GFN1-xTB (tight binding) gives Ga4PAs2Sb in P-42m an incompressibility of 60 GPa.

PET-MAD-S 1.6 (machine-learned potential) predicts that Cd3Hg2STe4 in Cm, No. 8 has a formation energy of -0.44 eV atom⁻¹.

DFT-LDA predicts that the (111) surface of vacancy-ordered double perovskite Cs2SnCl6 in Fm-3m (6.2 Å film) has a conduction band minimum below the vacuum level of 4.29 eV.

DFT (PBE) predicts that the Co (111) surface in Fm-3m, No. 225 (10.2 Å slab) has a workfunction of 5.02 eV. Experiment gives Co (fcc, Fm-3m) a work function of 5 eV.

DFT (PBEsol) gives Sr2HfNbO6 in P4/mmm, No. 123 a N(E) within ~0.4 eV of EF of 0.200 states/eV per atom.

DFT (PBEsol) gives Cu2Al3 in P-3m1, No. 164 an a of 4.091 angstrom, a c of 4.978 angstrom, a theoretical density of 4.789 g/cm^3, an average nearest-neighbor distance of 2.452 angstrom and a minimum distance between any two atoms of 2.443 angstrom. In the lab, it shows a = 4.106, c = 5.094 Å (τ3).

DFT (PBE) gives the ordered Sn0.5Si0.5 (100) surface in Pmma, No. 51 (d_slab = 8.6 Å, hydrogen termination) a workfunction of 4.08 eV.

PET-MAD-S 1.6 (machine-learned potential) predicts that InAlS3 in R32, No. 155 has an incompressibility of 92 GPa.

DFT-LDA predicts that the (010) surface of Ni2GeSi in Pmn21 (10.8 Å film) has a workfunction of 4.92 eV.

HSE06@PBE predicts that a neutral Mg interstitial in MgZnGe2O6 in R3 (40-atom cell) has a theoretical largest gap near EF of 3.679 eV and a theoretical occupied-unoccupied gap of 1.321 eV.

DFT-LDA gives a neutral vacant P site in Mg4P2Se in P4/mmm, No. 123 (28-atom host supercell) an average outward relaxation of the first-neighbor shell around the defect of 0.202 angstrom and a largest host-atom relaxation distance of 0.213 angstrom.

DFT (PBEsol) predicts that Sc3AlIn2N6 in Cm, No. 8 (remark: doubtful) has a reciprocal of the direction-averaged inverse hole effective mass of 0.624 m_0.

DFT (PBEsol) gives the Ag3PS4 (100) surface in Pmn21, No. 31 (7.5 Å slab) an average nearest-neighbor distance of 2.193 angstrom, a vertical distance between the film's topmost and bottommost nuclei of 7.228 angstrom and a minimum distance between any two atoms of 2.021 angstrom.

DFT-LDA gives a sheet of GaS in R-3m (1 layer) (remark: doubtful: it includes the strain energy of another functional's geometry) a formation energy of -0.71 eV atom⁻¹.

PET-MAD-S 1.6 (machine-learned potential) predicts that the β-Si3N4 (0001) surface (7.3 Å slab) has a surface formation energy of 3.00 J/m². As measured, Si3N4 (phase not stated) has a mean surface energy of 1.8 J/m² (clean powder).

GW (G0W0 from PBE) gives AlBPN in I212121 a theoretical band gap of 1.31 eV.

DFT (PBE) gives a two-dimensional (2D) nanosheet of InGaTeSe (remark: doubtful) a conduction band minimum below the vacuum level of 4.15 eV.

DFT (r2SCAN) predicts that a neutral Ti-on-W antisite (site 2 of 4) in TiW7 in P2/m (32-atom cell) has a N(E) within ~0.4 eV of EF of 0.509 states/eV per atom.

DFT-LDA predicts that a sheet of WSe2 has a conduction band minimum below the vacuum level of 3.79 eV.

vdW-DF2 gives the (10-10) surface of TiFeS2 in P-3m1 (5.8 Å film) (remark: doubtful: it includes the strain energy of another functional's geometry) a surface formation energy of 0.56 J/m².

r2SCAN+SOC gives a slab cut parallel to the (100) plane of ThAgPO (approximately 8 Å thick, indexed in the ordered unit cell, with Hf on the outermost Th sites) a conduction band minimum below the vacuum level of 3.61 eV.

MACE-MPA-0 (machine-learned potential) gives the (001) surface of FeB-type TiSi in Pnma (7.5 Å film) a surface formation energy of 2.34 J/m².

DFT (PBEsol) gives substitutional N on the C site in a sheet of Nb2CS2 (x_N = 25%) an out-of-plane distance between the outermost atoms of 5.630 angstrom, an average distance from the dopant site to its 6 nearest neighbors of 2.259 angstrom and a change in the in-plane area per atom of 0.528 %.

DFT (PBEsol) gives the PbSnSe2 (100) surface in P4/nmm, No. 129 (8.7 Å slab) an E_vac − E_VBM of 4.38 eV.

DFT (PBEsol) predicts that HfIn in Pnma has a cell volume per atom of 21.9 Å3/atom.

PET-OMat-S (machine-learned potential) gives ordered Si2.5Ge0.5N4 in Pm, No. 6 a formation energy of -0.97 eV atom⁻¹.

DFT (PBE) gives substitutional Tl on the Hg site (4-fold site) in PbHg2Zn3Se6 in Cm, No. 8 (substituted fraction x = 1/6) an a of 15.35 angstrom, a lattice parameter b of 4.167 angstrom, a c of 11.35 angstrom, an average distance from the dopant site to its 4 nearest neighbors of 2.879 angstrom and a change in average atomic volume of 1.347 %.

WC predicts that a neutral Se antisite on the S site in GeSSe in C2, No. 5 (36-atom cell, μi = μi(pure element)) (remark: doubtful: it includes the strain energy of another functional's geometry) has a formation energy of 0.31 eV.

DFT (PBEsol) predicts that the TiAl (11-20) surface in P-6m2, No. 187 (10.1 Å slab) has a N(E) within ~0.2 eV of EF of 0.849 states/eV per atom.

DFT (PBEsol) predicts that the (100) surface of BaSrRuO4 in I4mm (3.9 Å film) has a surface formation energy of 0.85 J/m².

HSE06@PBE predicts that the GaP (110) surface (3.9 Å slab) has a theoretical minimum vertical band gap of 2.823 eV. Experimentally, bulk GaP (F-43m) has a smallest direct gap of 2.74 eV (gap at the Γ point).

DFT-LDA gives the YSc5N6 (100) surface in C2/m, No. 12 (14.3 Å slab) a surface formation energy of 3.17 J/m².